Pt5Mn (#12) | DFT (r2SCAN) | d(log moment)/d(log volume) 0.43 | modulus of hydrostatic compression 236 GPa
FeMn2Nb3 (#123) | DFT (r2SCAN) | d(log moment)/d(log volume) 2.41 | modulus of hydrostatic compression 211 GPa